Calculated properties

Cu7Ag (P4/mmm) was studied in DFT-r2SCAN, where its square root of the per-axis mean-square displacement (MSD) of Cu at 298 K equals 0.085 angstrom and its square root of the per-axis mean-square displacement (MSD) of Ag at 298 K equals 0.079 angstrom.
Within DFT-r2SCAN, Ti3Ta2C4 (C2/m) is found to have a square root of the per-axis mean-square displacement (MSD) of Ti at 298 K of 0.051 angstrom, a square root of the per-axis mean-square displacement (MSD) of Ta at 298 K of 0.048 angstrom and a square root of the per-axis mean-square displacement (MSD) of C at 298 K of 0.058 angstrom.
Within DFT-r2SCAN, MgZnPdO4 (Imma) is found to have a square root of the per-axis mean-square displacement (MSD) of Mg at 298 K of 0.070 angstrom, a square root of the per-axis mean-square displacement (MSD) of Zn at 298 K of 0.076 angstrom, a square root of the per-axis mean-square displacement (MSD) of Pd at 298 K of 0.053 angstrom and a square root of the per-axis mean-square displacement (MSD) of O at 298 K of 0.070 angstrom.
Within r²SCAN+rVV10, TlYTe2 (R-3m) is found to have a square root of the per-axis mean-square displacement (MSD) of Tl at 298 K of 0.151 angstrom, a square root of the per-axis mean-square displacement (MSD) of Y at 298 K of 0.101 angstrom and a square root of the per-axis mean-square displacement (MSD) of Te at 298 K of 0.102 angstrom.
Within r²SCAN+U, YCrIrO6 (P-31c) is found to have a square root of the per-axis mean-square displacement (MSD) of Y at 298 K of 0.074 angstrom, a square root of the per-axis mean-square displacement (MSD) of Cr at 298 K of 0.065 angstrom, a square root of the per-axis mean-square displacement (MSD) of Ir at 298 K of 0.058 angstrom and a square root of the per-axis mean-square displacement (MSD) of O at 298 K of 0.080 angstrom.
Al5O3N3 (Pmm2) was studied in DFT-r2SCAN, where its square root of the per-axis mean-square displacement (MSD) of Al at 298 K equals 0.062 angstrom, its square root of the per-axis mean-square displacement (MSD) of O at 298 K equals 0.075 angstrom and its square root of the per-axis mean-square displacement (MSD) of N at 298 K equals 0.062 angstrom.
Cs2GeSe4 (C2/m) was studied in r²SCAN+rVV10, where its square root of the per-axis mean-square displacement (MSD) of Cs at 298 K equals 0.170 angstrom, its square root of the per-axis mean-square displacement (MSD) of Ge at 298 K equals 0.140 angstrom and its square root of the per-axis mean-square displacement (MSD) of Se at 298 K equals 0.158 angstrom.
Ag5(PO4)Te (P4/nmm) was studied in DFT-r2SCAN, where its square root of the per-axis mean-square displacement (MSD) of Ag at 298 K equals 0.145 angstrom, its square root of the per-axis mean-square displacement (MSD) of P at 298 K equals 0.099 angstrom, its square root of the per-axis mean-square displacement (MSD) of O at 298 K equals 0.118 angstrom and its square root of the per-axis mean-square displacement (MSD) of Te at 298 K equals 0.108 angstrom.
Within DFT-r2SCAN, CuPdP2O7 (C2/c) is found to have a square root of the per-axis mean-square displacement (MSD) of Cu at 298 K of 0.088 angstrom, a square root of the per-axis mean-square displacement (MSD) of Pd at 298 K of 0.078 angstrom, a square root of the per-axis mean-square displacement (MSD) of P at 298 K of 0.075 angstrom and a square root of the per-axis mean-square displacement (MSD) of O at 298 K of 0.100 angstrom.
Ca4Mn2O7 (Cmce) was studied in r²SCAN+U, where its square root of the per-axis mean-square displacement (MSD) of Ca at 298 K equals 0.088 angstrom, its square root of the per-axis mean-square displacement (MSD) of Mn at 298 K equals 0.063 angstrom and its square root of the per-axis mean-square displacement (MSD) of O at 298 K equals 0.091 angstrom.
LiBeAs (P4/nmm) was studied in DFT-r2SCAN, where its square root of the per-axis mean-square displacement (MSD) of Li at 298 K equals 0.145 angstrom, its square root of the per-axis mean-square displacement (MSD) of Be at 298 K equals 0.101 angstrom and its square root of the per-axis mean-square displacement (MSD) of As at 298 K equals 0.084 angstrom.
Mg3N2 (R-3c) was studied in DFT-r2SCAN, where its square root of the per-axis mean-square displacement (MSD) of Mg at 298 K equals 0.072 angstrom and its square root of the per-axis mean-square displacement (MSD) of N at 298 K equals 0.069 angstrom.
Within DFT-r2SCAN, CaPdF4 (I4/mcm) is found to have a square root of the per-axis mean-square displacement (MSD) of Ca at 298 K of 0.086 angstrom, a square root of the per-axis mean-square displacement (MSD) of Pd at 298 K of 0.078 angstrom and a square root of the per-axis mean-square displacement (MSD) of F at 298 K of 0.103 angstrom.
KSr4(BO3)3 (Ama2) was studied in DFT-r2SCAN, where its square root of the per-axis mean-square displacement (MSD) of K at 298 K equals 0.136 angstrom, its square root of the per-axis mean-square displacement (MSD) of Sr at 298 K equals 0.082 angstrom, its square root of the per-axis mean-square displacement (MSD) of B at 298 K equals 0.081 angstrom and its square root of the per-axis mean-square displacement (MSD) of O at 298 K equals 0.101 angstrom.
Within DFT-r2SCAN, LaNi2In (Pmma) is found to have a square root of the per-axis mean-square displacement (MSD) of La at 298 K of 0.099 angstrom, a square root of the per-axis mean-square displacement (MSD) of Ni at 298 K of 0.102 angstrom and a square root of the per-axis mean-square displacement (MSD) of In at 298 K of 0.097 angstrom.
MnH2P2O7 (C2/c) was studied in r²SCAN+U, where its square root of the per-axis mean-square displacement (MSD) of Mn at 298 K equals 0.092 angstrom, its square root of the per-axis mean-square displacement (MSD) of H at 298 K equals 0.150 angstrom, its square root of the per-axis mean-square displacement (MSD) of P at 298 K equals 0.083 angstrom and its square root of the per-axis mean-square displacement (MSD) of O at 298 K equals 0.109 angstrom.
Within r²SCAN+U, Mn3WO6 (R-3) is found to have a square root of the per-axis mean-square displacement (MSD) of Mn at 298 K of 0.086 angstrom, a square root of the per-axis mean-square displacement (MSD) of W at 298 K of 0.071 angstrom and a square root of the per-axis mean-square displacement (MSD) of O at 298 K of 0.091 angstrom.
Within DFT-r2SCAN, beta-LaS2 is found to have a square root of the per-axis mean-square displacement (MSD) of La at 298 K of 0.083 angstrom and a square root of the per-axis mean-square displacement (MSD) of S at 298 K of 0.091 angstrom.
MnHC2O3 (P21/c) was studied in DFT-r2SCAN, where its square root of the per-axis mean-square displacement (MSD) of Mn at 298 K equals 0.108 angstrom, its square root of the per-axis mean-square displacement (MSD) of H at 298 K equals 0.169 angstrom, its square root of the per-axis mean-square displacement (MSD) of C at 298 K equals 0.101 angstrom and its square root of the per-axis mean-square displacement (MSD) of O at 298 K equals 0.119 angstrom.
Within DFT-r2SCAN, LaYO2(CN2) (P3m1) is found to have a square root of the per-axis mean-square displacement (MSD) of La at 298 K of 0.075 angstrom, a square root of the per-axis mean-square displacement (MSD) of Y at 298 K of 0.076 angstrom, a square root of the per-axis mean-square displacement (MSD) of C at 298 K of 0.091 angstrom, a square root of the per-axis mean-square displacement (MSD) of O at 298 K of 0.087 angstrom and a square root of the per-axis mean-square displacement (MSD) of N at 298 K of 0.109 angstrom.
Within DFT-r2SCAN, RuZn3 (I4/mmm) is found to have a square root of the per-axis mean-square displacement (MSD) of Ru at 298 K of 0.070 angstrom and a square root of the per-axis mean-square displacement (MSD) of Zn at 298 K of 0.080 angstrom.
CsErS2 (R-3m) was studied in r²SCAN+rVV10, where its square root of the per-axis mean-square displacement (MSD) of Cs at 298 K equals 0.122 angstrom, its square root of the per-axis mean-square displacement (MSD) of Er at 298 K equals 0.085 angstrom and its square root of the per-axis mean-square displacement (MSD) of S at 298 K equals 0.090 angstrom.
Al2BiP (I-42d) was studied in r²SCAN+rVV10, where its square root of the per-axis mean-square displacement (MSD) of Al at 298 K equals 0.100 angstrom, its square root of the per-axis mean-square displacement (MSD) of Bi at 298 K equals 0.096 angstrom and its square root of the per-axis mean-square displacement (MSD) of P at 298 K equals 0.091 angstrom.
Lu3(SeO3)4F (P63) was studied in DFT-r2SCAN, where its square root of the per-axis mean-square displacement (MSD) of Lu at 298 K equals 0.086 angstrom, its square root of the per-axis mean-square displacement (MSD) of Se at 298 K equals 0.089 angstrom, its square root of the per-axis mean-square displacement (MSD) of O at 298 K equals 0.113 angstrom and its square root of the per-axis mean-square displacement (MSD) of F at 298 K equals 0.101 angstrom.